| Crystal | Symmetry | Case | Functional | Result | lab value |
|---|---|---|---|---|---|
| GaAsP2Se6 | P21 | - | DFT (PBEsol) | lattice constant a 6.597 Å; unit-cell parameter b 7.424 Å; length of lattice vector c 9.696 Å; crystal density 4.760 g/cc; average nearest-neighbor distance 2.296 Å; cell angle beta (conventional cell) 91.59 degrees | - |
| ordered In1.25Ga0.75O3 | P1 | -1% isotropic strain within the (001) plane | DFT (PBE) | lattice constant a 5.319 Å; unit-cell parameter b 5.431 Å; length of lattice vector c 7.960 Å; crystal density 7.043 g/cc; average nearest-neighbor distance 2.033 Å; min. In–1NN distance 2.125 Å | - |
| MoReS4 | P-6m2 | at 6 GPa | PBE+D3(BJ) | lattice constant a 3.078 Å; length of lattice vector c 11.44 Å; crystal density 7.260 g/cc; average nearest-neighbor distance 2.382 Å; min. Re–1NN distance 2.385 Å; distance from rhenium to the furthest atom in its first coordination sphere 2.385 Å | - |
| galena (PbS) | Fm-3m | - | DFT (PBE) | lattice constant a 5.999 Å; crystal density 7.360 g/cc; average nearest-neighbor distance 3.000 Å; min. S–1NN distance 3.000 Å; distance from sulfur to the furthest atom in its first coordination sphere 3.000 Å | a = 5.936 Å (galena), density 7.5 g/cm³ (cubic) |
| ordered In0.25Ga0.375Al0.375N | Pm | -0.5% isotropic strain within the (100) plane | DFT (PBEsol) | lattice constant a 7.730 Å; unit-cell parameter b 3.213 Å; length of lattice vector c 7.684 Å; crystal density 5.506 g/cc; average nearest-neighbor distance 1.933 Å; min. In–1NN distance 2.083 Å | - |
| Mo1 N2 Ta1 | Imm2 | [010] axis strained uniaxially by -2.4% | DFT (PBEsol) | lattice constant a 2.918 Å; unit-cell parameter b 11.19 Å; length of lattice vector c 4.951 Å; crystal density 12.53 g/cc; average nearest-neighbor distance 2.167 Å; min. Ta–1NN distance 2.161 Å | - |
| La1 Lu1 Mg1 O4 | I4mm | - | DFT (PBE) | lattice constant a 3.857 Å; length of lattice vector c 12.12 Å; crystal density 7.411 g/cc; average nearest-neighbor distance 2.065 Å | - |
| ordered W0.2Mo0.8C | Amm2 | -1.6% isotropic strain within the (001) plane | DFT (PBEsol) | lattice constant a 2.765 Å; unit-cell parameter b 14.24 Å; length of lattice vector c 5.060 Å; crystal density 10.46 g/cc; average nearest-neighbor distance 2.159 Å; min. W–1NN distance 2.158 Å | - |
| ordered LiGaSe1.5S0.5 | Cm | - | DFT (PBEsol) | lattice constant a 13.38 Å; unit-cell parameter b 3.928 Å; length of lattice vector c 6.783 Å; crystal density 3.991 g/cc; average nearest-neighbor distance 2.350 Å; cell angle beta (conventional cell) 99.78 degrees | - |
| CsSnIBr2 perovskite | P4/mmm | [110] axis strained uniaxially by +1% | DFT (r2SCAN) | lattice constant a 5.859 Å; length of lattice vector c 6.255 Å; crystal density 4.164 g/cc; average nearest-neighbor distance 3.205 Å; min. Sn–1NN distance 2.929 Å; distance from tin to the furthest atom in its first coordination sphere 3.128 Å | - |
| Pd3Ag3Sn2 | Pmm2 | -2.4% biaxial strain in the (100) plane | DFT (r2SCAN) | lattice constant a 4.821 Å; unit-cell parameter b 5.718 Å; length of lattice vector c 4.894 Å; crystal density 10.83 g/cc; average nearest-neighbor distance 2.783 Å; min. Ag–1NN distance 2.759 Å | - |
| As1 O5 V1 | P-1 | +1% isotropic strain within the (001) plane | PBE+D3(BJ) | lattice constant a 5.972 Å; unit-cell parameter b 6.404 Å; length of lattice vector c 6.586 Å; crystal density 3.191 g/cc; average nearest-neighbor distance 1.678 Å; min. V–1NN distance 1.562 Å | - |